First-principles data

BeS2Se2Zn3 in Cmm2, no. 35, under biaxial strain of +1% in the (001) plane; GLLB-SC; theoretical energy gap: 3.55 eV
zinc-blende GaAs in F-43m, +3.6% uniaxial strain along [111]; MS2; strain energy: 12.26 meV atom⁻¹; applied uniaxial stress (σ > 0 for tension): 4.693 GPa